O4 Sn1 Zr1 [No. 88]
functional: rigid-ion Morse (force field)
remark: doubtful: the cell and its end members may not have kept one structure
ΔH$_{mix}$ relative to ZrO$_2$ (P42/nmc) and SnO$_2$ (P42/nmc): 11.34 meV per atom